gaseous Mg(EtCp)(NH2), name: amido(ethylcyclopentadienyl)magnesium by B2GP-PLYP-D3(BJ)//ωB97X-D3(BJ) (remark: not checked against measurements) -> vertical IP 8.18 eV, adiabatic ionization energy 7.97 eV
gaseous VO(OEt)3, name: triethoxooxovanadium by ωB97M-V//ωB97X-D3(BJ) (remark: not checked against measurements) -> vertical IP 9.83 eV, adiabatic ionization energy 9.21 eV, vertical electron affinity (VEA) 0.54 eV, adiabatic electron affinity Eea 1.64 eV, anion VDE 2.67 eV
gaseous NbF5(NHMe2), name: (dimethylamine)pentafluoroniobium by ωB97M-V//ωB97X-D3(BJ) (remark: not checked against measurements) -> vertical IP 11.61 eV, adiabatic ionization energy (cation is a weakly bound complex of fragments) 9.11 eV, vertical electron affinity (VEA) 0.63 eV, adiabatic electron affinity Eea 1.44 eV, anion VDE 2.10 eV
gaseous Co(NH2)(cod), name: amido(1,5-cyclooctadiene)cobalt by PBE0-D3(BJ)//ωB97X-D3(BJ) (remark: not checked against measurements) -> vertical IP 6.60 eV, adiabatic ionization energy 5.90 eV, adiabatic electron affinity Eea 0.41 eV, anion VDE 0.55 eV
gaseous WCl5(py), name: pentachloro(pyridine)tungsten by ωB97M-V//ωB97X-D3(BJ) (remark: not checked against measurements; far from the other functionals) -> vertical IP 8.26 eV, adiabatic ionization energy 8.07 eV
gaseous Fe(C2Me2)(CO)4, name: (2-butyne)tetracarbonyliron by PBE0-D3(BJ)//ωB97X-D3(BJ) (remark: not checked against measurements; the double hybrid and the other functionals disagree) -> vertical IP 7.84 eV, adiabatic ionization energy 6.99 eV, adiabatic EA (anion relaxes to weakly associated fragments) 1.27 eV